formula & functional & interface energy per unit area [J/m^2] \\
\hline
ZrGe2/CdZnTe2(001) interface & r2SCAN & 0.37 \\
NbZn3/Ga2AsP(110) interface & r2SCAN & 1.04 \\
PtBi2/Ge(100) interface & r2SCAN & 0.61 \\
Ti4P3 on 4H-SiC(0001) & r2SCAN & 2.02 \\
MoAl5/α-Ga2O3(0001) interface & r2SCAN & -3.74 \\
TiZn3/InGaP2(001) interface & r2SCAN & 0.36 \\
Ti5Si3/3C-SiC(100) interface & r2SCAN & 2.26 \\
AuCu3/InGaP2(001) interface & r2SCAN & 0.79 \\
ZrRuSi/ZnO(000-1) interface & r2SCAN & -2.34 \\
Pt3Te4 on 4H-SiC(0001) & r2SCAN & 0.78 \\
SrGe/α-Ga2O3(0001) interface & r2SCAN & -3.09 \\
ReB2 on SiGe(001) & r2SCAN & 2.52 \\
YPt2/Ge(111) interface & r2SCAN & 0.48 \\
PtGa2/InAs(110) interface & r2SCAN & 0.72 \\
WNi4/ZnO(10-10) interface & r2SCAN & 1.83 \\
YSb on β-Ga2O3(001) & r2SCAN & -2.37 \\
VIr/β-Ga2O3(100) interface & r2SCAN & 1.19 \\
CoGa/ZnO(000-1) interface & r2SCAN & 1.25 \\
Ca5Sb3/GaN(000-1) interface & r2SCAN & 1.08 \\
Be4B/Si(100) interface & r2SCAN & 1.67 \\
Er3Si5/Si(100) interface, with Pd segregated at the interface & r2SCAN & 0.46 \\
Ga/diamond(111) interface & r2SCAN & 3.33 \\
LaRh2 on diamond(110) & r2SCAN & 4.27 \\
NbGa3 on Ge(111) & r2SCAN & 1.05 \\
Mg2La/4H-SiC(000-1) interface & r2SCAN & 1.60 \\
ZrSi2 on InAlP2(110) & r2SCAN & 0.53 \\
Y5Ge3/α-Ga2O3(0001) interface & r2SCAN & -4.02 \\
α-FeSi2 on Si(001), with segregated W & r2SCAN & 1.29 \\
Mo5Si3/diamond(100) interface & r2SCAN & 4.27 \\
PtTe2/Si(110) interface & r2SCAN & 0.51 \\
Ta2Ni/O-terminated diamond(111) interface & r2SCAN & -4.06 \\
NbC/α-Ga2O3(0001) interface & r2SCAN & -1.17 \\